Y3LaO6 (R-3m, rhombohedral) by r²SCAN -> calculated E_g (direct) 0.36 eV